DFT results

DFT (r2SCAN) gives Li2Ba6AgRe3N12 (space group #11) a calculated band gap of 1.61 eV.
hybrid DFT (HSE06) predicts that CuGaSi2As4 (space group #121) has a calculated band gap of 0.60 eV.